Zr5Co in P4/mmm, tetragonal (+1.5% [100]/[001] shear strain) was studied in r2SCAN, where its lowest zone-center optical phonon frequency (negative if imaginary) equals 56.89 cm^-1.

Si2Te in Cmcm, orthorhombic (at 2 GPa) was studied in vdW-DF-C09 (remark: without LO-TO splitting), where its ω_max(Γ) equals 507 cm^-1.

Within PBEsol, SrCu2Zn in R-3m is found to have a ⟨ρλ⟩ (orientational average) of 11.10 10⁻¹⁶ Ω m², a bulk resistivity × MFP, basal plane of 9.047 10⁻¹⁶ Ω m², a product of resistivity and electron mean free path along the c direction of 20.35 10⁻¹⁶ Ω m², a νH of 0.306, a speed of sound (longitudinal, polycrystalline) of 3.958 km/s and a polycrystalline shear wave velocity of 2.094 km/s.

Within HSE06, Y3Rh2Ag in P4/mmm, tetragonal ((001) in-plane biaxial strain of -1.5%) is found to have a direction-averaged in-plane stress σip (positive for tension) of -2.119 GPa.

Within PBEsol+DMFT, L12 NiPt3 is found to have a largest lasting magnetic moment of any d shell in the paramagnetic regime of 0.499 μB, a largest equal-time local magnetic moment of any d shell of 1.075 μB and a QP mass enhancement of 1.768.

Ga5B3Sb8 in R3m, rhombohedral was studied in PBEsol, where its elastic stiffness c33 equals 145.0 GPa, its elastic stiffness c44 equals 35.76 GPa, its νH equals 0.246, its empirical-model Hv equals 5.883 GPa, its speed of sound (longitudinal, polycrystalline) equals 4.475 km/s and its polycrystalline shear wave velocity equals 2.597 km/s.

ordered Ge0.25Si0.75 in P-4m2, tetragonal ((001) in-plane biaxial strain of -1.5%) was studied in HSE06, where its calculated energy band gap equals 0.79 eV.

CaMgO2 in Pmmn (+1.6% biaxial strain in the (001) plane) was studied in PET-MAD-S 1.6 (machine-learned potential), where its mean atomic volume equals 11.9 Å3/atom.